With LDA, we obtain for the (10-11) face of Co6 V7 in R-3m (film thickness 8.0 Å) a work function Φ of 4.65 eV.
Calculations on the (010) face of Al5 Ti6 W1 in Cmmm (film thickness 12.3 Å) with vdW-DF2 yield a work function Φ of 4.53 eV.